With r²SCAN+rVV10, we obtain for the etch step (*Si)(*SiH)2SiH + HBr(g) → (*Si)(*SiH)2SiBr + H2(g) (HBr replacing H) on Si(110), with one H on each top Si atom (1.25 nm² cell) a length of the new Si-Br bond in the product of 2.26 Å. With r²SCAN+rVV10, we obtain for the etch step (*O)Si(CH3)3 + HBr(g) → (*O)SiBr(CH3)2 + CH4(g) (HBr replacing CH3) on α-cristobalite SiO2(101) with surface densities of 2.4 × 10^14 cm⁻² OSiMe3 and 2.4 × 10^14 cm⁻² OH (cell area 1.63 nm²) a length of the new Si-Br bond in the product of 2.24 Å.